{"compound": "beta′-molybdenum trioxide", "system": "mobile holes (h⁺)", "method": "HSE06 with spin–orbit coupling", "thermopower at 900 K for a doping level of 1e+18 cm⁻³ [uV/K]": 812, "thermopower at 900 K for a doping level of 1e+19 cm⁻³ [uV/K]": 613, "thermopower at 900 K for a doping level of 1e+20 cm⁻³ [uV/K]": 415, "thermopower at 900 K for a doping level of 1e+21 cm⁻³ [uV/K]": 218}
{"compound": "ordered Hg0.5Zn0.5Se", "space_group": "P-4m2", "system": "mobile holes (h⁺)", "method": "r2SCAN with spin–orbit coupling", "remark": "The undoped crystal's own electrons and holes change the coefficient by 10 μV/K or more up to 10¹⁸ per cm³ at 600 K and up to 10¹⁹ at 900 K, and the second set's often at heavier doping and lower temperature too. Those values, of which some even have their sign reversed, hang on the gap, and on giving electrons and holes the same relaxation time. r2SCAN usually makes a gap too narrow. HSE06 gives these bands a gap of 0.79 eV", "thermopower at 900 K for a doping level of 1e+18 cm⁻³ [uV/K]": -125, "thermopower at 900 K for a doping level of 1e+19 cm⁻³ [uV/K]": 258, "thermopower at 900 K for a doping level of 1e+20 cm⁻³ [uV/K]": 270, "thermopower at 900 K for a doping level of 1e+21 cm⁻³ [uV/K]": 126}
{"compound": "rock salt lanthanum arsenide", "space_group": "Fm-3m", "system": "mobile holes (h⁺)", "method": "r2SCAN with spin–orbit coupling", "remark": "The undoped crystal's own electrons and holes change the coefficient by 10 μV/K or more up to 10¹⁹ per cm³ at 300 K, up to 10²⁰ at 600 K and up to 10²⁰ at 900 K, and the second set's often at heavier doping and lower temperature too. Those values, of which some even have their sign reversed, hang on the overlap, and on giving electrons and holes the same relaxation time. r2SCAN can close a real gap. HSE06 gives these bands no gap", "thermopower at 900 K for a doping level of 1e+18 cm⁻³ [uV/K]": -42, "thermopower at 900 K for a doping level of 1e+19 cm⁻³ [uV/K]": -32, "thermopower at 900 K for a doping level of 1e+20 cm⁻³ [uV/K]": 64, "thermopower at 900 K for a doping level of 1e+21 cm⁻³ [uV/K]": 136}
{"compound": "AgO8W2Y", "space_group": "C2/m", "system": "n-type conduction", "method": "HSE06 with spin–orbit coupling", "thermopower at 900 K for a doping level of 1e+18 cm⁻³ [uV/K]": -788, "thermopower at 900 K for a doping level of 1e+19 cm⁻³ [uV/K]": -589, "thermopower at 900 K for a doping level of 1e+20 cm⁻³ [uV/K]": -391, "thermopower at 900 K for a doping level of 1e+21 cm⁻³ [uV/K]": -190}